Simulation summary

formula & symmetry & theory & density-of-states mass of the holes in HSE06 [mₑ] \\
\hline
Ga2SiTe & I-42d, No. 122 & HSE06 with spin-orbit coupling where it matters, at 300 K & 0.31 \\
AgIrS2 & R-3m, No. 166 & HSE06 with spin-orbit coupling where it matters, at 300 K & 3.59 \\
luzonite Ga3AlAs4 & P-43m, No. 215 & HSE06 with spin-orbit coupling where it matters, at 300 K & 0.68 \\
Ca2P2Se6 & P21/c, No. 14 & HSE06 with spin-orbit coupling where it matters, at 300 K & 3.30 \\
Cd3BeS4 & I-42m & HSE06 with spin-orbit coupling where it matters, at 300 K & 1.01 \\
Cu2HgSiS4 & Pmn21, No. 31 & HSE06 with spin-orbit coupling where it matters, at 300 K & 1.22 \\
CdInSbTe & R3m, No. 160 & HSE06 with spin-orbit coupling where it matters, at 300 K & 0.26 \\
InSbSe & Pnma, No. 62 & HSE06 with spin-orbit coupling where it matters, at 300 K & 0.86 \\